When Sc3In2N5 [R-3m] (+3% biaxial strain in the (0001) plane, other dimensions held) is calculated with DFT (PBEsol), the calculated band gap is 1.20 eV.
We ran HSEsol on Hf$_3$S$_5$Se$_3$Ti [P3m1, No. 156] and found that its calculated band gap is 0.87 eV.
We ran DFT (PBEsol) on ordered Sn$_{0.5}$Si$_{0.5}$O$_2$ [P2, No. 3] ((100) biaxial strain, ε = -1.2%) and found that its calculated band gap is 2.15 eV.
We ran HSE06@PBE on CdO$_8$W$_2$Zn [P2, No. 3] (uniaxial [010] strain of -1.5%) and found that its calculated band gap is 4.74 eV.